We ran HSE06 with spin–orbit coupling on electron carriers in 3R-ZrCl2 and found that its (S²σ/τ)_max at T = 300 K is 21 ×10¹⁰ W/(m K² s), its (S²σ/τ)_max at T = 600 K is 47 ×10¹⁰ W/(m K² s) and its (S²σ/τ)_max at T = 900 K is 70 ×10¹⁰ W/(m K² s).